r2SCAN predicts that KCuTiSe$_3$ (space group P2$_1$/m) has a ΔE$_f$ of -1.2 eV/atom.
Meep, on r2SCAN+U with the gap of HSE06 gives MgFeCrO$_4$ (space group Imma) a wire-grid polarizer extinction ratio at 365 nm of 1.2 dB and a wire-grid transmittance T at λ = 365 nm of 93 %.
HSE06 predicts that SbO(AsO$_4$) (space group P2$_1$2$_1$2$_1$) (remark: without LO-TO splitting) has a highest-frequency Γ mode without LO–TO splitting of 987 cm⁻¹.
r2SCAN+rVV10 predicts that the (101) facet of BaCd (space group Cmcm) has an E$_{surf}$ of 0.6 J/m^2.